First-principles data

compound  symmetry  method  remark  enthalpy of mixing ΔH_mix from the Fm-3m end members ScAs and ScP [meV/atom]
ordered ScAs0.5P0.5  P4/mmm  r2SCAN  doubtful: it includes the strain energy of another functional's geometry  10.89